First-principles data

crystal  system  functional  remark  activation enthalpy at 298 K (one step) [kJ/mol]
the gas-phase reaction Al(iPr-amd)I2 → Al(CH3)I2 + CH3CH(CH3)NCNCH(CH3)CH3  iPr-amd: N,N'-diisopropylacetamidinate  r2SCAN-D4//PBE0-D3(BJ)  the same calculation in ωB97M-V missed its lab check on main-group barriers; the saddle lies below the separated products; a bond opens before this saddle, over an unknown barrier  234.7